With ωB97X-D3(BJ), we obtain for the pre-reaction complex of the gas-phase protolysis Al(CH3)(OH)2 + H2O → Al(OH)3 + CH4 (calculated as a singlet) a H-C distance (bond that the reaction forms) of 3.84 Å and a H-C Mayer bond order (bond that the reaction forms) of 0.00.
With DFT-HSE06, we obtain for In on Al's site near the interface of Al2O3 on As-terminated In0.5Ga0.5As(001) (0.2 Å into the amorphous Al2O3 from interface 1, the upper As-terminated (001) face of In0.5Ga0.5As against Al2O3, at a site bonded to 1 As + 4 O) (remark: one site in one model; the glass itself may hold the carrier; includes a wider rearrangement of the stack; not converged with the cell's size; this method missed its lab check) a transition level above valence band of In0.5Ga0.5As (0/-1) of 0.43 eV, a transition level below conduction band of In0.5Ga0.5As (0/-1) of 0.09 eV, a transition level above valence band of amorphous Al2O3 (0/-1) of 4.49 eV and a transition level below conduction band of amorphous Al2O3 (0/-1) of 0.94 eV.
Calculations on an ordered monolayer of the amine C10H6F17N (R-NH2 → RNH2*, R = 1H,1H,2H,2H-perfluorodecyl) on adsorbate-free Co(0001) surface (2.72 molecules/nm², 1 per cell) with optB88-vdW on rev-vdW-DF2 geometries (remark: not checked against measurements; noisy by about 0.05 eV) yield a work function of the uncoated surface of 5.23 eV.
Calculations on the band of the symmetric Si-Cl stretch of Cl bonded to Si (mixed with the Si-Si stretch of Si bonded to three Cl and Si; motion of the slab's own bonds; one mode per cell) at the reacting site after the step SiCl2(g) + Cl* → SiCl3* (at a surface Si atom) on Cl:Si(001)-2×1 (cell area 2.4 nm²) with r2SCAN+rVV10 (remark: the product may have lower forms; less sure, as it couples to atoms that were held) yield a harmonic wavenumber of 397 cm-1.
Calculations on the vacancy-zinc pair (v_{As}–Zn_{Ga}) in zinc-blende GaAs (charge -1, spin 1/2, about Cs symmetry, nucleus: As with 4 Ga at 2.44 to 2.52 Å, 5.96 Å from the atom with the most spin, mean of 2 alike) with PBEsol on HSE06 geometries (remark: this charge is never the stable one) yield a quadrupole coupling eQVzz/h of ⁷⁵As of 27.4 MHz and a net spin on the atom (in its Voronoi cell) of 0.025 electrons.
Calculations on erbium substituting for zinc in Zn4SeS3 (P-43m) (ordered alloy) with DFT-HSE06 yield a distance from the Er atom to its nearest neighbour, S (charge +1) of 2.57 Å and a displacement of the Er atom from the lattice site (charge +1) of 0.06 Å.
With DFT-r2SCAN, we obtain for vacancy-mediated migration of magnesium in Al3Ru2 (I4/mmm) (on the Ru sublattice, in a pair with one Ru vacancy) (remark: not checked against measurements) a solute-vacancy binding energy (positive if they attract) of 0.39 eV.
Calculations on an isolated slab with 8 metal-atom layers built from bulk ferroelectric Pca21 ZrO2 in the (110) orientation (polar axis [001], replacements of 3 O by 2 N, 1 per side per 37 Å² cell) with r2SCAN+rVV10 (remark: not checked against measurements; the k-mesh can miss a band edge) yield an electron affinity (from the bulk band edge, mean of both faces) of 1.18 eV.
With DFT-r2SCAN, we obtain for a P vacancy in the core of a perfect screw dislocation in InP (F-43m) (Burgers vector 1/2⟨110⟩, line along ⟨110⟩, core structure: glide set, reconstructed with a double period, one defect per 16.7 Å of line) (remark: not checked against measurements) a transition level above the bulk valence band (+1/-1, at the core) of 0.63 eV and a transition level above the bulk valence band (+1/-1, in the bulk) of 0.76 eV.
With DFT-r2SCAN, we obtain for C_{i} diffusion in Ta2N (P-31m) (C substituting for N and displacing it when at rest, top saddle along the 3D diffusion path, C bonded to 4 Ta, host N shifted off ideal lattice positions) (remark: rough, from a coarse k-mesh) a relaxation volume of 7.7 Å³.
Calculations on the recoil ejection of O from the surface of fluorinated rutile SnO2(110), with 4.7 terminal F and 4.7 bridging F per nm² (O atom 2.02 Å below the topmost atom, with 3 O-Sn bonds to the surface, 9.171 eV recoil along the outward surface normal, 1.29 nm² cell, 0 K, single trajectory) with r2SCAN molecular dynamics yield a force pulling the O back (at 71.14 fs) of 0.16 eV/Å.
Calculations on a Si atom (bonded to N and 3 C) of intact adsorbed trimethyl(pyrrolidino)silane on bare Cu(111) (coverage 0.67 per nm²) with PBEsol ΔSCF on r2SCAN+rVV10 geometries (remark: not checked against measurements) yield a core-level Si 2p3/2 binding-energy shift (relative to Si bonded to N and 3 C in gaseous SiMe3(NC4H8), after adding the adsorbate-free surface's work function) of -0.09 eV.
With HSE06//r2SCAN+rVV10, we obtain for hydroxylated α-Al2O3(1-102), with 4.1 terminal OH and 4.1 bridging OH per nm², after adsorbing 6.6 HF per nm² (1.22 nm² cell) (remark: a rebuilt layer, which a real surface needn't reach; the starting surface has a lower form) a highest occupied level of the slab's upper half (relative to vacuum) of -7.58 eV and a lowest unoccupied level of the slab's upper half (relative to vacuum) of -0.91 eV.
Calculations on the etch step (*O)3SiF + HF(g) + H2O(g) → (*O)2SiF2 + *OH + H2O(g) (HF breaking the Si-O back bond, with H2O as the proton's relay; once the site has reacted with 1 HF) on adsorbate-free α-quartz SiO2(0001) terminated by siloxane bridges (1.44 nm² surface cell) with transition-state theory on HSE06-D3(BJ)//r2SCAN+rVV10 with a CCSD(T) cluster correction (remark: r2SCAN+rVV10 missed its lab check on barriers; the products lie above the transition state) yield a log10 of the rate constant of crossing the barrier in s⁻¹ (from the adsorbed state, 25 °C) of -0.5, a log10 of the rate constant of crossing the barrier in s⁻¹ (from the adsorbed state, 250 °C) of 4.5 and a log10 of the rate constant of crossing the barrier in s⁻¹ (from the adsorbed state, 600 °C) of 7.1.
With DFT-r2SCAN, we obtain for an In atom (with a share of the trapped electrons; neighbours O at 2.11, 2.25 and 2.30 Å; nearest metal Zn at 2.88 Å; 2.44 Å from the defect) at interstitial H (charge -1; as a hydroxyl; nearest metals Zn at 2.3 Å, In at 2.4 Å, Zn at 2.5 Å, Zn at 2.6 Å and In at 3.1 Å) in amorphous In-Zn-O with In:Zn = 1:2 (remark: a learned potential made the glass; it may ionize in a larger cell; metals trap two of the electrons, and in HSE06 such forms are almost never as stable as charge +1; includes a lasting rearrangement of the glass) a gain of s electrons in the atom's sphere (relative to the same atom without the defect) of 0.26.
Calculations on AlP (F-43m) (tensile axis ∥ [110], all other σ_ij = 0) with DFT-r2SCAN yield a strain energy (at 15% tensile strain) of 152.4 meV/atom, a strain energy (at 17.5% tensile strain) of 197.7 meV/atom, a strain energy (at 20% tensile strain) of 245.7 meV/atom, a strain energy (at 22.5% tensile strain) of 295.6 meV/atom, a strain energy (at 25% tensile strain) of 346.2 meV/atom and a strain energy (at 27.5% tensile strain) of 396.5 meV/atom.
Calculations on interstitial Co in monoclinic As2Se3 (P21/c) (with the pure elements as reservoirs) with r2SCAN+rVV10 with HSE06 band edges (remark: a lower state may be missing; not checked against measurements) yield a formation energy with Fermi level in mid gap of 0.46 eV and a most stable charge with Fermi level in mid gap of 1 e.
With DFT-r2SCAN, we obtain for an O atom (bonded to 2 In and 2 Zn; 3.81 Å from the defect) at an O vacancy holding two H (charge +2; as one H on metal and a hydroxyl; the missing O was bonded to 4 In; nearest metals In at 2.1 Å, In at 2.3 Å, In at 2.3 Å, In at 2.7 Å and Zn at 3.7 Å) in amorphous In-Zn oxide (In:Zn = 2:1) (remark: not checked against measurements; a learned potential made the glass; without the cell's charged background, about 0.2 eV higher per unit of positive charge; with the core hole its sign may differ) an initial-state O 1s binding-energy shift (relative to its element's mean in the defect-free film) of -0.17 eV and an initial-state O 1s binding-energy shift (relative to the same atom without the defect) of -0.03 eV.
Calculations on the pre-reaction complex of the gas-phase ligand exchange Nb(CH3O)5 + Zn(C2H5)2 → Nb(C2H5)(CH3O)4 + Zn(C2H5)(CH3O) (calculated as a singlet) with ωB97X-D3(BJ) yield an entropy at 298 K and 1 bar relative to the separated reactants of -191.6 J/(mol K) and a total Hirshfeld charge on the first reactant's atoms of 0.11 e.
With r2SCAN+rVV10, we obtain for an M-phase (P21/c) ZrO2 (-111) film with 6 layers of metal ions and vacuum on both sides (unpassivated slab, 1 substitutional Nb at Zr and 1 substitutional N at O per 44 Å² in-plane cell, dopants in the second cation plane from the surface) (remark: not checked against measurements) a mean effective coordination number of Nb of 6.7, a mean bond length of Nb of 2.069 Å, a mean Bader charge of Nb of 2.80 e, a mean number of cations bound to N of 4, a mean bond length of N of 2.140 Å and a mean Bader charge of N of -1.59 e.
With PBEsol ΔSCF on r2SCAN+rVV10 geometries, we obtain for a C atom (bonded to H and 2 C, and to Ge of the surface) of intact adsorbed MgCp2 on Ge(100)-p(2×2) (clean, buckled dimers) (coverage = 0.78/nm2) (remark: its lab check passed, but had no case like this; partly dissociated, with a bond stretched by over 18%) a core-level C 1s binding energy (from the vacuum level of the adsorbate-free surface, calibrated to one measured line) of 289.30 eV.
With HISS, we obtain for a regular O atom near the interface of SiO2 on 4H-SiC(1-100) (1.3 Å into the amorphous SiO2 from interface 2, total charge +1, reaction: H in a bond of the channel → H on the interface's O) (remark: one path at one site in one model; the bonds that change differ from those named; not checked against measurements) a forward barrier of 1.06 eV, a reverse barrier of 1.89 eV and a reaction energy (final less initial state) of -0.82 eV.
Calculations on Mo5Si3 (I4/mcm) (W5Si3 structure, sheared on the (110) plane in the [1-11] direction, all other stresses zero) with DFT-r2SCAN yield a true shear stress (at 1.4% shear strain) of 1.89 GPa, a true shear stress (at 3.5% shear strain) of 4.68 GPa, a true shear stress (at 7% shear strain) of 9.03 GPa, a true shear stress (at 10.5% shear strain) of 12.8 GPa, a true shear stress (at 14% shear strain) of 15.5 GPa and a true shear stress (at 17.5% shear strain) of 17.4 GPa.
With TASK, we obtain for an As vacancy near the Al2O3/In-terminated InAs(001) interface (IF 1, upper cation-terminated (001) InAs face against Al2O3, depth 5.1 Å in InAs, NN: 4 In) (remark: one site in one model; one charge is only metastable; the same calculation in HSE06 missed its lab check) a transition level above valence band of InAs (-1/-2) of 1.17 eV.
Calculations on Al(CH3)3* dissociation into Al(CH3)2* and CH3* on Mo(110) with 2.9 preadsorbed (CH3)3CN per nm² (surface cell area 1.75 nm²) with harmonic transition-state theory on rev-vdW-DF2 (remark: this method missed its lab check on clean surfaces' barriers; an adsorbed state may be short-lived; may be too fast, as any rise to the separated fragments isn't counted) yield a log10 of the forward rate constant in s⁻¹ (200 °C) of 11.3, a log10 of the forward rate constant in s⁻¹ (300 °C) of 11.5 and a log10 of the forward rate constant in s⁻¹ (400 °C) of 11.7.
Calculations on the intermediate in the aqueous oxidation of the Si-Si bond of SiF3-Si(SiH3)(GeH3)2 (a cluster model of SiGe) by peracetic acid (3 further explicit waters, etchant at 1 mol/L, multistep oxidation; at this point: adduct) with ωB97M-V/SMD//B3LYP-D4 yield a Si-Si Wiberg bond order (bond to the leaving group) of 0.84, an intrinsic atomic orbital charge on the central Si of 1.68 e, an intrinsic atomic orbital charge on the leaving Si of -0.19 e and a Si-O Wiberg bond order (new bond) of 0.49.
Calculations on Si at the Σ5 (210)[001] symmetric tilt grain boundary in fcc Al (one solute atom per 0.89 nm²) with DFT-PBEsol (remark: only its sign in r2SCAN was checked against measurements) yield a Rice-Wang change in the work of separation per solute atom (negative if embrittling) (solute at its most stable site on either fracture surface) of -0.13 eV.
With DD-PBE0 on HSE06 geometries, we obtain for Co on Si's site in zinc-blende SiGe (F-43m) (an ordered alloy, charge 0, spin 1/2, about C3v symmetry, nucleus: Ge with 4 Si at 2.39 to 2.40 Å, 6.05 Å from the atom with the most spin, mean of 3 alike) (remark: may be spin-contaminated) a net spin on the atom (in its Voronoi cell) of 0.013 electrons.
Calculations on an O atom (neighbours Zn at 2.06 Å (which has 5 O), In at 2.14 Å (5 O), In at 2.17 Å (6 O), In at 2.30 Å (6 O)) in amorphous In-Ga-Zn-O (In:Ga:Zn = 2:3:1) (defect-free, melt-quenched sample 8, broadened by 1 eV, energy scale aligned to the experimental peak of ZnO) with r2SCAN with a full core hole (remark: not checked against measurements; a learned potential made the glass) yield a peak cross-section of the O K-edge absorption (1st of 3 peaks) of 1.23 Mb, a peak cross-section of the O K-edge absorption (2nd of 3 peaks) of 0.69 Mb and a peak cross-section of the O K-edge absorption (3rd of 3 peaks) of 0.37 Mb.
Calculations on gaseous Nb(OEt)4 (name: tetraethoxoniobium) with binary-encounter-Bethe (BEB) theory on G0W0 levels//ωB97X-D3(BJ) (remark: not checked against measurements) yield a peak total electron-impact ionization cross section of 36.7 Å² and an electron energy at the peak of the ionization cross section of 78 eV.
With DFT-HSE06, we obtain for a Si atom (bonded to 3 O at 1.69 to 1.75 Å and 1 Hf at 2.69 Å; 1.4 Å from the defect's centre; 0.6 Å into the amorphous SiO2 from the interface) at an O vacancy (charge -1; spin moment 1 μB; 0.6 Å into the amorphous SiO2 from the interface) in a stack of monoclinic HfO2(001) on amorphous SiO2 (remark: one small model of the interface) an intrinsic-atomic-orbital (IAO) charge of Si (ground state) of 1.05 e.
With r2SCAN with semicore states, we obtain for an In atom (bonded to 5 O at 2.09 to 2.30 Å) in amorphous In-Ga-Zn-O (In:Ga:Zn = 10:1:1) (quenched structure 6, no defects) (remark: such values missed their lab check, which had only other elements; a learned potential made the glass) a quadrupole coupling C_Q of ¹¹⁵In of -287 MHz.